Task: estimate the PBEsol on HSE06 geometries result for a Be substitutional on Hf in monoclinic HfO<sub>2</sub> in P2<sub>1</sub>/c, no. 14 (charge -1, spin 1/2, about C1 symmetry, nucleus: O with 3 Hf at 2.11 to 2.24 Å and 1 O at 2.19 Å, with the most spin) (remark: this charge is never the stable one).
Answer: isotropic ¹⁷O hyperfine coupling a -20.3 MHz, axial ¹⁷O hyperfine coupling b (A∥ = a + 2b) -81.5 MHz, quadrupole coupling eQVzz/h of ¹⁷O -7.83 MHz and net spin on the atom (in its Voronoi cell) 0.529 electrons

Task: estimate the PBEsol on HSE06 geometries result for a La–Hf defect pair (La<sub>Al</sub>–Hf<sub>Al</sub>) in sapphire (Al<sub>2</sub>O<sub>3</sub>) (charge +2, spin 1/2, about C1 symmetry, nucleus: O with 3 Al at 1.87 to 1.94 Å, 1 O at 2.08 Å and 1 La at 2.21 Å, 2.08 Å from the atom with the most spin).
Answer: isotropic ¹⁷O hyperfine coupling a -50.5 MHz, axial ¹⁷O hyperfine coupling b (A∥ = a + 2b) -52.7 MHz, quadrupole coupling eQVzz/h of ¹⁷O -4.01 MHz and net spin on the atom (in its Voronoi cell) 0.316 electrons

Q: What does HSE06 hybrid DFT give for a Nb–C defect pair (Nb<sub>Zr</sub>–C<sub>O</sub>) in monoclinic ZrO<sub>2</sub> (charge 0, spin 1/2, on the O site with 4 Zr at a mean 2.21 Å, about C1 symmetry, nucleus: O with 3 Zr at 2.05 to 2.17 Å, 2.95 Å from the atom with the most spin) (remark: this charge is never the stable one)?
A: The isotropic ¹⁷O hyperfine coupling a is -6.71 MHz, the axial ¹⁷O hyperfine coupling b (A∥ = a + 2b) is -3.39 MHz, the quadrupole coupling eQVzz/h of ¹⁷O is -0.62 MHz, the field-gradient asymmetry η is 0.19, the net spin on the atom (in its Voronoi cell) is 0.023 electrons and the net s spin on the atom (in its PAW sphere) is 0.001 electrons.

Q: What does PBEsol on HSE06 geometries give for a S–Fe defect pair (S<sub>O</sub>–Fe<sub>Ga</sub>) in monoclinic Ga<sub>2</sub>O<sub>3</sub> (charge +2, spin 5/2, on the O site with 3 Ga at a mean 1.91 Å and the Ga site with 6 O at a mean 2.00 Å, about C1 symmetry, nucleus: O with 2 Ga at 1.85 to 1.87 Å and 1 Fe at 1.94 Å, 1.94 Å from the atom with the most spin)?
A: The isotropic ¹⁷O hyperfine coupling a is -15.2 MHz, the axial ¹⁷O hyperfine coupling b (A∥ = a + 2b) is 1.99 MHz, the quadrupole coupling eQVzz/h of ¹⁷O is 5.24 MHz and the net spin on the atom (in its Voronoi cell) is 0.165 electrons.